First-principles data

Calculations on a (11-20)-oriented SnGe2SeTe2 surface [No. 156] (8.4 Å thick layer) with DFT (PBE) yield an electron affinity χ of 3.84 eV.

With r2SCAN meta-GGA, we obtain for a (100)-oriented PdRuGe2 surface [No. 4] (4.8 Å thick layer) an electron affinity χ of 4.56 eV.

Calculations on a (10-10)-oriented wurtzite zinc oxide surface [No. 186] (11.2 Å thick layer) with PBE+D3 yield a surface energy σ of 1.36 J/m².

Calculations on a sheet of CaH2O2 [P-3m1] (3 layers) with PBE+D3(BJ) yield a cleavage energy of 0.51 J/m².

Calculations on ordered W0.5Mo0.5SeTe [No. 156] with HSE06 hybrid DFT yield a theoretical max. energy gap near E_F of 0.965 eV and a theoretical gap between the highest occupied and lowest unoccupied levels of 0.965 eV.

Calculations on a (110)-oriented zinc-blende gallium arsenide surface (12.2 Å thick layer) with HSE06@PBE yield an ionization potential (IP) of 5.27 eV. In experiments on it, the ionisation energy is 5.5 eV (zinc blende, single crystal, (110) face, cleaved in UHV).

Calculations on Ga9NbTaZr [No. 8] with PET-OMat-S (machine-learned potential) yield a shear modulus (VRH average) of 73.13 GPa, a Hill Young's modulus E_H of 180.8 GPa, a highest Γ-point phonon frequency of the simulation cell of 266.6 cm-1 and a ZrTa2Ga9–ZrNb2Ga9 mixing energy (C2/m endmembers as reference) of -0.137 meV per atom.

Calculations on a substitutional bismuth impurity at the niobium site (site 1 of 5) in ordered Ta0.375Nb0.625N [No. 6] (1-in-10 replacement) with DFT (PBEsol) yield a lattice parameter along the a axis of 5.166 Å, a lattice constant b of 5.584 Å, a c lattice constant of 5.958 Å, an avg. dopant–NN distance (6 neighbors) of 2.394 Å and a change in cell volume per atom of 2.891 %.

With DFT (PBE), we obtain for Sr2ZrSnO6 [C2/m] a SrSnO3–SrZrO3 mixing energy (Imma endmembers as reference) of -19.52 meV per atom.

With DFT-LDA, we obtain for Ag3Ca2Li [No. 164] an atomic volume of 20.7 Å³ per atom.

With r2SCAN meta-GGA, we obtain for a neutral Cu interstitial in SnSi2 [C2/m] (36-atom cell, Sn-rich) an energy of formation of 1.53 eV.

Calculations on a (110)-oriented NiSiAs surface [No. 216] (3.9 Å thick layer) with r2SCAN meta-GGA yield a D(E) averaged from about 0.2 eV below to about 0.2 eV above E_F of 0.666 states/eV per atom.